First-principles data

At the PBE0-D3(BJ) level, the gas-phase reaction Nb(O)Et3 → Nb(O)Et2 + Et shows a reactant Nb-C distance to the leaving group of 2.157 angstrom, a cumulative Wiberg-Mayer bond order of the leaving ligand to the remaining fragment of 0.86, a relaxed bond stiffness (inverse compliance) of the bond being cleaved of 201 N/m, a q_Bader(LG), reactant (LG = leaving group) of -0.44 e and a vertical electronic dissociation energy (unrelaxed fragments) of 329 kJ/mol.
At the PBE0-D3(BJ) level, the gas-phase reaction Nb(nPr)Cl4 → NbCl4 + nPr shows a reactant Nb-C distance to the leaving group of 2.152 angstrom, a cumulative Wiberg-Mayer bond order of the leaving ligand to the remaining fragment of 0.90, a relaxed bond stiffness (inverse compliance) of the bond being cleaved of 172 N/m, a q_Bader(LG), reactant (LG = leaving group) of -0.23 e and a vertical electronic dissociation energy (unrelaxed fragments) of 263 kJ/mol.
According to PBE0-D3(BJ), the gas-phase reaction Nb(nPr)F4 → NbF4 + nPr has a reactant Nb-C distance to the leaving group of 2.128 angstrom, a cumulative Wiberg-Mayer bond order of the leaving ligand to the remaining fragment of 0.92, a relaxed bond stiffness (inverse compliance) of the bond being cleaved of 211 N/m, a q_Bader(LG), reactant (LG = leaving group) of -0.25 e and a vertical electronic dissociation energy (unrelaxed fragments) of 299 kJ/mol.
At the PBE0-D3(BJ) level, the gas-phase reaction NbCl5(CO) → NbCl5 + CO shows a reactant Nb-C distance to the leaving group of 2.376 angstrom, a cumulative Wiberg-Mayer bond order of the leaving ligand to the remaining fragment of 0.36, a relaxed bond stiffness (inverse compliance) of the bond being cleaved of 67 N/m, a q_Bader(LG), reactant (LG = leaving group) of 0.02 e and a vertical electronic dissociation energy (unrelaxed fragments) of 61 kJ/mol.
According to PBE0-D3(BJ), the gas-phase reaction Nb(iBu)Cl4 → NbCl4 + iBu has a reactant Nb-C distance to the leaving group of 2.146 angstrom, a cumulative Wiberg-Mayer bond order of the leaving ligand to the remaining fragment of 0.88, a relaxed bond stiffness (inverse compliance) of the bond being cleaved of 184 N/m, a q_Bader(LG), reactant (LG = leaving group) of -0.21 e and a vertical electronic dissociation energy (unrelaxed fragments) of 268 kJ/mol.